Q: What does r²SCAN give for InGaZnO4 (R3m) with Pb on 11.1% of the Ga sites (1.4×10²¹ cm⁻³) (crystal with Ga and Zn in separate layers, periodic array of neutral dopants, at the undoped r2SCAN lattice) (remark: not checked against measurements)?
A: The mean linear eigenstrain of the cell is 0.719 %, the c-axis strain εc for an unconstrained cell is 0.513 %, the relative linear expansion perpendicular to c expected on cell optimization is 0.822 %, the lattice strain Δa/a0 normalised by the number of dopant atoms per unit volume is 5.27 Å³ and the theoretical Eg(strained) − Eg(unstrained) for the dopant-induced lattice strain alone is -0.078 eV.

Q: What does r²SCAN give for ZnSe (F-43m) at a substitutional Br doping level of 3.4×10²⁰ cm⁻³ (Se-site dopant fraction x = 1.56%) (periodically repeated neutral dopants, lattice constants fixed at the undoped r2SCAN values) (remark: not checked against measurements)?
A: The mean linear eigenstrain of the cell is 0.224 %, the lattice strain Δa/a0 normalised by the number of dopant atoms per unit volume is 6.53 Å³ and the theoretical Eg(strained) − Eg(unstrained) for the dopant-induced lattice strain alone is -0.029 eV.

Task: estimate the r²SCAN result for cubic BN (F-43m) with Sn on 6.25% of the B sites (5.3×10²¹ cm⁻³) (periodic array of neutral dopants, at the undoped r2SCAN lattice) (remark: not checked against measurements).
Answer: mean linear eigenstrain of the cell 2.996 %, lattice strain Δa/a0 normalised by the number of dopant atoms per unit volume 5.64 Å³ and theoretical Eg(strained) − Eg(unstrained) for the dopant-induced lattice strain alone -0.118 eV

Q: What does r²SCAN give for Si-doped MgZnO₂ (Pmc2₁), 6.25% Si_Zn, 1.3×10²¹ cm⁻³ (ordered alloy, periodic dopants in charge state q = 0, undoped lattice parameters from r2SCAN) (remark: not checked against measurements)?
A: The mean linear eigenstrain of the cell is 0.243 %, the lattice strain along a if the cell were freed is 0.331 %, the fractional change in lattice parameter b upon cell relaxation is 0.008 %, the c-axis strain εc for an unconstrained cell is 0.389 %, the lattice strain Δa/a0 normalised by the number of dopant atoms per unit volume is 1.83 Å³ and the theoretical Eg(strained) − Eg(unstrained) for the dopant-induced lattice strain alone is -0.022 eV.

Task: estimate the r²SCAN result for heavily doped Si (Fd-3m) with Se substituting for 0.781% of the host atoms (3.9×10²⁰ cm⁻³) (periodically repeated neutral dopants, lattice constants fixed at the undoped r2SCAN values).
Answer: mean linear eigenstrain of the cell 0.048 % and lattice strain Δa/a0 normalised by the number of dopant atoms per unit volume 1.25 Å³